| Crystal | Space group | System | Method | Remark | Result | expt. |
|---|---|---|---|---|---|---|
| (010)-oriented AsCaZn surface | C2/m | 10.5 Å thin film | PBEsol+U | - | ionization potential 3.52 eV | - |
| (11-20)-oriented CuInS2 surface | R3m | 7.8 Å thin film | r2SCAN+D4 | - | electron affinity χ 4.36 eV | CuInS2 (chalcopyrite, I-42d): electron affinity = 4.04 eV |
| CdSnO3 | R3c | - | DFT-HSE06 | - | average volume per atom 12.3 Å³/atom | - |
| FeP4 | C222_1 | - | DFT-PBEsol | - | heat of formation -0.50 eV atom⁻¹ | - |
| As2In7P2Sb3 | I-4m2 | - | DFT-r2SCAN | - | a-axis lattice constant 4.419 angstrom; cell length c 43.62 angstrom | - |
| NbRh | - | thin film exposing the (101) face, approximately 11 Å thick, with V on the outermost Nb sites | DFT-r2SCAN | - | net magnetization 0.40 μ_B/atom | - |
| Cl3HMn | P-1 | neutral missing manganese atom (VMn), 30-atom supercell, elemental reference states | MACE-MPA-0 (machine-learned potential) | not the ground state; doubtful: it includes the strain energy of another functional's geometry | formation energy 1.73 eV | - |
| Hf2SSe3 | Pmn2_1 | atomically thin sheet, number of layers: 2 | DFT (LDA) | doubtful | electron affinity χ 5.32 eV | - |